compound  symmetry  system  theory  remark  E_vac − E_VBM [eV]  measured
Al2AsGaP2(11-20)  P3m1  7.8 Å thin film  DFT-r2SCAN  -  5.8  -
Mg2SnSiN4  I-4  (100) surface, 4.7 Å film  HSE06@PBE  -  5.2  -
BiSbTe3  R3m  isolated sheet, 2-layer  r2SCAN+rVV10  doubtful  5.0  -
In2O3(100)  C2/m  5.8 Å thin film  DFT-PBEsol  -  6.4  In2O3 (Ia-3): ionisation energy 8.15 eV